Calculated properties

Within DFT-PBEsol, the (010) surface of Ta2O5 (tantalum oxide) (Cmmm, orthorhombic) (film 13.0 angstroms in thickness) is found to have an ionization energy of 5.64 eV.

Within DFT-PBE, InTe (indium telluride) (Pnnm, orthorhombic) is found to have a density of 5.984 g/cm³, a mean distance to the nearest neighbour of 2.895 Å, a lattice constant a of 5.059 Å, a lattice constant b of 11.81 Å, a lattice constant c of 4.503 Å and a mean distance from Te to its 3 nearest neighbours of 2.924 Å. Measurements on InTe (I4/mcm) find a density of 6.29 g/cm³ (298 K).

HfTiS2Se2 (P2/m, monoclinic) was studied in DFT (LDA), where its density of states within about 0.4 eV of the Fermi level equals 0.231 states/eV per atom.

Within hybrid DFT (HSE06), As2Si3O9 (P63/m) is found to have a calculated smallest direct gap of 6.545 eV.